DFT results

| Compound | Space group | System | Method | Remark | Result |
|---|---|---|---|---|---|
| gaseous ReS⁺ | - | quintet, cation of: rhenium monosulfide | B2GP-PLYP-D3(BJ)//ωB97X-D3(BJ) | the triplet is spin-contaminated, so the true gap may differ much; spin-contaminated | triplet energy relative to the quintet (without ZPE) 0.25 eV |
| adlayer of Cp on Al-terminated Al3Ti(110) | - | slab area 1.4 × 10⁻¹⁴ cm² per cell | RPBE//rev-vdW-DF2 | not checked against measurements; the surface itself rearranges | average formation energy per adsorbate with respect to CH4 and H2 gases, 5.7 adsorbates/nm² 7.75 eV |
| WSi2 | I4/mmm | free-standing 1.28 nm diameter [001] nanowire, 75 atoms per repeat, as W25Si50, 300 K, current along the wire | PBEsol on rescaled r2SCAN geometries | not checked against measurements | ballistic conductance for a Fermi level shift of -0.2 eV 11.1 G₀; ballistic conductance for a Fermi level shift of -0.1 eV 12.0 G₀; ballistic conductance for a Fermi level shift of +0.1 eV 8.00 G₀; ballistic conductance for a Fermi level shift of +0.2 eV 7.50 G₀ |
| interstitial O near the interface of amorphous Al2O3 on amorphous InGaZnO4 | - | 2.3 Å into the amorphous InGaZnO4 from interface 1, bonded to 2 O at charge +2, bonded to 2 Ga + 1 Zn at charge -2, Fermi level at the VBM of amorphous InGaZnO4, against O2 molecules | HISS | one site in one model; not checked against measurements | E_f (q = +1) -0.70 eV |
| TiN | Fm-3m | free-standing 1.21 nm diameter [110] nanowire, 36 atoms per repeat, as Ti18N18 | PBEsol on rescaled r2SCAN geometries | - | largest local magnetic moment on any atom 0.53 μ_B; minimum local magnetic moment (negative if antiparallel to the largest) -0.53 μ_B; net total of the atom-resolved magnetic moments (36-atom cell) 0.04 μ_B |
| addition channel of the gas-phase OsO4 + SiH4 reaction leading to OsO2(SiH3O)(OH) | - | - | PBE0-D3(BJ)//ωB97X-D3(BJ) | not checked against measurements | ΔH‡(298 K) relative to separated reactants on the singlet surface 55.8 kJ/mol |
| gas-phase reaction SiCl(CH3)3 + cyclo[OSiH2OSiH2OSiH2OSiH2] → Si(CH3)3(OSiH2OSiH2OSiH2OSiH2Cl) | - | second reactant: a molecular model of a siloxane ring of four Si; surface modeled: silica | ωB97M-V//ωB97X-D3(BJ) | - | Eckart-barrier tunneling enhancement factor at the highest saddle point at 100 °C 1; Eckart-barrier tunneling enhancement factor at the highest saddle point at 200 °C 1; Eckart-barrier tunneling enhancement factor at the highest saddle point at 300 °C 1; Eckart-barrier tunneling enhancement factor at the highest saddle point at 400 °C 1 |
| aqueous Si–N bond cleavage in Si(NH2)2F-NHSiH3 (Si3N4 cluster model) by H2O with the assistance of H2SO4 | - | 1 M pre-complexed etchant, +3 explicit H2O, associative route | ωB97M-V/SMD//B3LYP-D4 | this method missed its lab check; probably overstates the barrier, as another protonated group would leave first; ωB97M-V's Si-N barriers are far below those from measured etch rates | ΔG‡ at 25 °C (maximum rise in G from the reactants or any prior minimum) 76.4 kJ/mol; per-bond log10 TST rate (rate in s⁻¹) for 1 M preassociated etchant at T = 25 °C -0.6 |
| an O dangling bond (backed by two Hf) with Cl in place of the O near the interface of amorphous HfO2 on monolayer WS2 | - | 1.4 Å into the amorphous HfO2 from interface 2 | r2SCAN+rVV10 | one site in one model; shallow levels aren't counted | thermodynamically stable charge state over the entire 1L-WS2 band gap 0.00 e |
| ullmannite-type PdSbSe | - | r2SCAN-relaxed structure | HSE06 + Boltzmann transport with a constant mean free path | not checked against measurements | Δρ⊥/ρ0 (orbital, averaged over three axes, Bλ = 100 T·nm) 1.8 %; Δρ⊥/ρ0 (orbital, averaged over three axes, Bλ = 1000 T·nm) 64 %; longitudinal orbital MR (three-axis average, field × mean free path = 100 T nm) 0.94 %; longitudinal orbital MR (three-axis average, field × mean free path = 1000 T nm) 24 % |
| aqueous-phase hydrolysis of the In-Sb linkage by water in the In(OH)2(H2O)-SbH2 cluster representing InSb | - | microsolvated by 3 additional waters, hydrolysis in pure water | LC-ωPBE-D3(BJ)/SMD//B3LYP-D4 | this method missed its lab check; the change with temperature is unreliable; the metal has fewer neighbors than in many solids, so may react far more easily than its film; the metal may hold too few waters; ωB97M-V's barriers on metals are below measured ones | base-10 logarithm of the per-bond Eyring rate (s⁻¹) in neat water at 80 °C -4.2; base-10 logarithm of the per-bond Eyring rate (s⁻¹) in neat water at 160 °C -2.8 |
| Cu | Fm-3m | interstitial He, under 1 bar of He, if no compound forms | r2SCAN+rVV10 on rescaled r2SCAN geometries | not checked against measurements | base-10 logarithm of the solid solubility of helium at 100 °C in atoms per matrix atom -63.8; base-10 logarithm of the solid solubility of helium at 400 °C in atoms per matrix atom -37.9; base-10 logarithm of the solid solubility of helium at 800 °C in atoms per matrix atom -25.8 |
| bare Ir(111) | - | surface Ir atom (bonded to 9 Ir, and to C of the adsorbate; 0.1 Å above the adsorbate-free surface's top heavy atom; one of 3 alike) beside the adsorbed product of the step Pt(MeCp)Me3 → Pt(MeCp)Me2* + Me*, coverage 0.98 per nm² | r2SCAN ΔSCF on r2SCAN+rVV10 geometries | its lab check passed, but had no case like this; the product may have lower forms | Ir 4f7/2 core-level binding energy relative to EF (calibrated against one experimental peak) 60.51 eV; Ir 4f7/2 core-level shift with respect to the substrate line -0.30 eV; initial-state term of ΔEB(Ir 4f7/2) relative to the substrate line -0.41 eV; core-hole screening contribution to the Ir 4f7/2 BE shift relative to the substrate signal 0.11 eV |
| HfZrO4 | Pc | Zr vacancy paired with interstitial H (V(Zr)–H(i)), polar orthorhombic phase, Hf and Zr in alternate (001) planes, charge -1, C1 symmetry, local vibrational mode: the highest of 3, mainly a stretch of O-H | PBEsol at r2SCAN's lattice | - | harmonic frequency ω 3311 cm^-1 |
| amorphous Ga2O3 | - | Ga atom (bonded to 5 O at 1.83 to 2.11 Å), no defects, quench #2 | LAK on r2SCAN geometries | such values missed their lab check; a learned potential made the glass | C_Q(⁷¹Ga) 13.4 MHz |
| gas-phase dipolar dissociation e⁻ + NiF → Ni⁺ + F⁻ + e⁻ | - | - | PBE0-D3(BJ)//ωB97X-D3(BJ) | not checked against measurements | 0 K thermochemical limit for the reaction 8.75 eV |